Calculated properties

Calculations on a Zn atom (bonded to 4 O at 1.89 to 2.02 Å) in amorphous oxide with a metal composition of In:Ga:Zn = 2:1:1 (pristine, quenched model 5) with r2SCAN with semicore states (remark: such values missed their lab check; a learned potential made the glass) yield a quadrupole coupling C_Q of ⁶⁷Zn of 17.2 MHz.
Calculations on a Zn atom (bonded to 4 O; 2.72 Å from the defect) at interstitial H (charge -1; as a hydroxyl; nearest metals Zn at 2.4 Å, In at 2.5 Å, Zn at 2.7 Å, Zn at 2.7 Å and In at 2.9 Å) in amorphous oxide with a metal composition of In:Ga:Zn = 2:1:2 with LAK on r2SCAN geometries (remark: such values missed their lab check; a learned potential made the glass; metals trap two of the electrons, and in HSE06 such forms are almost never as stable as charge +1; includes a lasting rearrangement of the glass) yield a quadrupole coupling C_Q of ⁶⁷Zn of 13.7 MHz.
Calculations on a Zn atom (neighbours O at 1.91, 1.98, 2.08 and 2.24 Å; H at 1.79 Å; nearest metal In at 3.08 Å; 1.79 Å from the defect) at interstitial H (charge -1; as H on metal; nearest metals Zn at 1.8 Å, In at 2.0 Å, Ga at 2.8 Å, Ga at 3.1 Å and In at 3.2 Å) in a-InGaZnO₄ with r²SCAN (remark: such values missed their lab check; a learned potential made the glass; usually not the lowest form at this charge) yield a quadrupole coupling C_Q of ⁶⁷Zn of -22.2 MHz and a field-gradient asymmetry η of 0.79.
With LAK on r2SCAN geometries, we obtain for a Zn atom (bonded to 4 O at 1.91 to 2.01 Å) in amorphous oxide with a metal composition of In:Ga:Zn = 1:3:6 (pristine, quenched model 4) (remark: such values missed their lab check; a learned potential made the glass) a quadrupole coupling C_Q of ⁶⁷Zn of -18.9 MHz.
With r²SCAN, we obtain for a Zn atom (bonded to 3 O; to 4 O without the defect; 2.44 Å from the defect) at an O vacancy (charge 0; the missing O was bonded to 1 In and 3 Zn; nearest metals Zn at 1.7 Å, Zn at 1.8 Å, In at 2.0 Å, Zn at 2.4 Å and In at 3.3 Å) in amorphous In-Zn-O with In:Zn = 1:3 (remark: such values missed their lab check; a learned potential made the glass) a quadrupole coupling C_Q of ⁶⁷Zn of 46.7 MHz and a field-gradient asymmetry η of 0.50.
Calculations on a Zn atom (bonded to 4 O; 3.93 Å from the defect) at an O vacancy (charge 0; the missing O was bonded to 2 In and 2 Zn; nearest metals Zn at 1.7 Å, In at 1.7 Å, In at 2.3 Å, Zn at 3.0 Å and Ga at 3.5 Å) in amorphous oxide with a metal composition of In:Ga:Zn = 1:1:2 with HSE06 on r2SCAN geometries (remark: such values missed their lab check; a learned potential made the glass; the structure isn't a minimum in HSE06) yield a quadrupole coupling C_Q of ⁶⁷Zn of -5.5 MHz.
With HSE06 on r2SCAN geometries, we obtain for a Zn atom (bonded to 5 O; 2.50 Å from the defect) at interstitial H (charge -1; as a hydroxyl; nearest metals Zn at 2.3 Å, Zn at 2.5 Å, In at 2.7 Å, In at 2.9 Å and In at 2.9 Å) in amorphous In-Zn-O with In:Zn = 2:1 (remark: such values missed their lab check; a learned potential made the glass; it may ionize in a larger cell; metals trap two of the electrons, and in HSE06 such forms are almost never as stable as charge +1; includes a lasting rearrangement of the glass) a quadrupole coupling C_Q of ⁶⁷Zn of 16.1 MHz.
With r²SCAN, we obtain for a Zn atom (bonded to 4 O at 1.92 to 2.10 Å) in amorphous In-Ga-Zn oxide (In:Ga:Zn = 5:1:6) (defect-free, quenched sample 4) (remark: such values missed their lab check; a learned potential made the glass) a quadrupole coupling C_Q of ⁶⁷Zn of 26.6 MHz and a field-gradient asymmetry η of 0.33.
With LAK on r2SCAN geometries, we obtain for a Zn atom (bonded to 4 O at 1.90 to 2.10 Å) in amorphous Ga-Zn oxide (Ga:Zn = 5:1) (defect-free, quenched sample 1) (remark: such values missed their lab check; a learned potential made the glass) a quadrupole coupling C_Q of ⁶⁷Zn of 27.4 MHz.
With HSE06 on r2SCAN geometries, we obtain for a Zn atom (bonded to 4 O; 3.86 Å from the defect) at interstitial H (charge -1; as a hydroxyl; nearest metals In at 2.5 Å, Zn at 2.7 Å, Zn at 2.7 Å, Zn at 2.7 Å and Zn at 2.7 Å) in amorphous oxide with a metal composition of In:Ga:Zn = 1:1:4 (remark: such values missed their lab check; a learned potential made the glass; metals trap two of the electrons, and in HSE06 such forms are almost never as stable as charge +1; includes a lasting rearrangement of the glass) a quadrupole coupling C_Q of ⁶⁷Zn of 20.3 MHz.
With HSE06 on r2SCAN geometries, we obtain for a Zn atom (bonded to 5 O at 2.00 to 2.19 Å) in amorphous oxide with a metal composition of In:Ga:Zn = 4:2:3 (pristine, quenched model 1) (remark: such values missed their lab check; a learned potential made the glass) a quadrupole coupling C_Q of ⁶⁷Zn of 18.0 MHz.
With r²SCAN, we obtain for a Zn atom (bonded to 4 O at 1.89 to 2.10 Å) in amorphous oxide with a metal composition of In:Ga:Zn = 5:1:3 (pristine, quenched model 4) (remark: such values missed their lab check; a learned potential made the glass) a quadrupole coupling C_Q of ⁶⁷Zn of -26.5 MHz and a field-gradient asymmetry η of 0.22.
With r²SCAN, we obtain for a Zn atom (bonded to 4 O at 1.93 to 2.05 Å) (the highest in coupling of 3 such) in amorphous In-Zn-O with In:Zn = 1:5 (pristine, quenched model 2) (remark: such values missed their lab check; a learned potential made the glass; the sign means little, as η is near 1) a quadrupole coupling C_Q of ⁶⁷Zn of 25.1 MHz and a field-gradient asymmetry η of 0.91.